Calculated properties

r²SCAN predicts that a substitutional As impurity at the S site (As(S)) (site 7 of 7) in W3SnS7Se (space group P3m1) (on 1 of 21 sublattice sites) (remark: doubtful: it includes the strain energy of another functional's geometry) has a substitution energy of 1.89 eV.

r²SCAN gives a substitutional Br impurity at the C site (Br(C)) in B1 HfC (on 1 of 16 sublattice sites) a substitution energy of 2.73 eV.

LDA predicts that a substitutional Sr impurity at the Ba site (Sr(Ba)) in BaSi2 (space group P4332) (on 1 of 8 sublattice sites) (remark: doubtful: it includes the strain energy of another functional's geometry) has a substitution energy of 0.02 eV.

HSE06 gives a substitutional Sn impurity at the Ga site (Sn(Ga)) in MnGaGe (space group P4/nmm) (on 1 of 8 sublattice sites) a N(E) within ~0.4 eV of EF of 0.290 states/eV per atom, a spin polarisation near the Fermi level of -4.60 % and a largest atomic spin magnetic moment of 4.073 μB.